| crystal | space group | case | functional | remark | result |
|---|---|---|---|---|---|
| cubic RuAl (ruthenium monoaluminide) | Pm-3m, #221 | niobium incorporated on the ruthenium sublattice | r²SCAN | - | Nb Bader charge 0.81 e; magnetic moment on the Nb atom 0 μ_B; relaxation volume ΔV_rel 7.2 Å3; closest Nb-Al contact 2.76 Å; closest Nb-Ru contact 2.82 Å |
| thermal ALD of NiSi on Ni/Si-terminated NiSi(010) (axes b < a < c) from Ni(tmeda)Cl2, then Si2Cl6, then H2 | - | doses: 10 Pa for 2 s then 100 Pa for 10 s then 100 Pa for 10 s, with 5 s purges, tmeda: tetramethylethylenediamine | a mean-field microkinetic model on r²SCAN+rVV10//rev-vdW-DF2 (worse than guessing on published processes) | this model missed its lab check; growth from the precursor alone may be false; the model has no sink for the precursor's carbon, so any that stays limits growth; the precursor may be bound too weakly, as this method favours another spin; saturation is unsure, as dense layers rebuild the surface; no growth of NiSi; that may be false, as this functional puts deposition too far uphill | net GPC (Ni, 100 °C) 0.00 atoms/nm²; net GPC (Si, 100 °C) 0.00 atoms/nm²; net GPC (Ni, 200 °C) 0.068 atoms/nm²; net GPC (Si, 200 °C) 0.026 atoms/nm² |
| an adlayer of CO on Al-terminated NiAl(100) | - | 1.0 nm² cell | rev-vdW-DF2 | not checked against measurements; lies above a mixture of thinner and denser layers in rev-vdW-DF2 | mean energy of adsorption per adsorbed species at 6.0 nm⁻² (more negative = stronger binding, zero = unbound) -1.31 eV; mean energy of adsorption per adsorbed species at 8.0 nm⁻² (more negative = stronger binding, zero = unbound) -1.10 eV |
| crystalline InAlP2 (P-4m2) with 3.4×10²⁰ cm⁻³ of C impurities at 3.12% In-site occupancy | - | ordered (non-random) alloy, ordered array of neutral dopants, undoped-host r2SCAN cell, site point group Cs, SOC off | LAK on r²SCAN geometries | not checked against measurements; another form is close in energy, and other methods may prefer it; other states lie between the host-like edges | theoretical ΔE_g on doping (host-like band edges) -0.001 eV |
| HfS2 (P-3m1) with V on 11.1% of the Hf sites (1.7×10²¹ cm⁻³) | - | bulk layered crystal, periodic array of neutral dopants, at the undoped r2SCAN+rVV10 lattice, no spin-orbit coupling | r²SCAN on r²SCAN+rVV10 geometries | not checked against measurements; the valence band edge is ill-defined | average majority-spin V d-level energy in the conduction band above the valence-band edge 2.34 eV; minimum energy of the spin-majority V d level in the CB, measured from the valence band maximum 2.16 eV; top of the spin-majority V d-derived band in the CB, measured from the VBM 2.72 eV; filling of the majority-spin V d level in the conduction band 0.0 %; fraction on V of the V d level in the majority-spin conduction band 38 % |
| amorphous InGaZnO4 generated with a cooling rate of 3 K/ps | - | In atom (bonded to 7 O; 3.97 Å from the defect) at an O vacancy holding one H (charge +1; as H on metal; the missing O was bonded to 2 In and 2 Zn; nearest metals Zn at 1.9 Å, In at 2.0 Å, Zn at 2.3 Å, In at 2.4 Å and Ga at 3.4 Å) | r²SCAN | such values missed their lab check, which had only other elements; a learned potential made the glass | ¹¹⁵In NMR quadrupolar coupling parameter C_Q -192 MHz; asymmetry parameter η of the electric field gradient tensor 0.58 |
| gaseous SbCl2(OtBu) | - | name: (tert-butoxo)dichloroantimony | ωB97M-V//ωB97X-D3(BJ) | the ion is at best metastable | energy change on structural relaxation of the cation after vertical ionization -0.71 eV |
| free-standing ZrO2 slab (parent phase: tetragonal P42/nmc, orientation: (112), cation layers: 8) | - | orientation given for a 3.6 × 3.6 × 5.2 Å bulk cell, each surface with 1 NH in place of 1 O per 37 Å² | r²SCAN+rVV10 | not checked against measurements | modulus of the in-plane polar displacement u_IP (cations relative to anions, slab centre) 0.023 Å; magnitude of the out-of-plane cation–anion polar displacement at the film center 0.000 Å |